Simulation summary

Within r2SCAN+rVV10, GeSeS₃ (space group Pna2₁, no. 33) is found to have a magnetic moment per atom of 0.00 μ_B/atom.
Within r2SCAN+rVV10, Ti₂CO₂ (space group Pnnm, no. 58) is found to have a magnetic moment per atom of 0.00 μ_B/atom.
Within r2SCAN+U, Sr₂V₂O₅ (space group Pnma, no. 62) (remark: the magnetic order is undecided) is found to have a magnetic moment per atom of 0.00 μ_B/atom.
Be₃Bi₂P₄ (space group P3̄m1, no. 164) was studied in r2SCAN+rVV10, where its magnetic moment per atom equals 0.00 μ_B/atom.
Sr₂NiRhO₆ (space group I4/m, no. 87) was studied in r2SCAN+U, where its magnetic moment per atom equals 0.00 μ_B/atom.
Mn₃Ni₃N₂ (space group C2, no. 5) was studied in r2SCAN, where its magnetic moment per atom equals 0.00 μ_B/atom.
Ge₅Te₃ (space group R3̄m, no. 166) was studied in r2SCAN+rVV10, where its magnetic moment per atom equals 0.00 μ_B/atom.
Within r2SCAN, In₃Ge₂ (space group P2/m, no. 10) is found to have a magnetic moment per atom of 0.00 μ_B/atom.
Cr₂IrSe₅ (space group Pnma, no. 62) was studied in r2SCAN+rVV10 (remark: the magnetic order is undecided), where its magnetic moment per atom equals 0.00 μ_B/atom.
MgB₂C₂ (space group Cmce, no. 64) was studied in r2SCAN+rVV10, where its magnetic moment per atom equals 0.00 μ_B/atom.
Within r2SCAN+rVV10, Ti2SnO6 (space group C2/c) is found to have a magnetic moment per atom of 0.00 μ_B/atom.
ReMnGe₂ (space group P2₁/m, no. 11) was studied in r2SCAN, where its magnetic moment per atom equals 0.00 μ_B/atom.